With r²SCAN, we obtain for Si: silicon with 1 F and 2 Si added, structure 05c48e an energy from the start of -0.64 eV.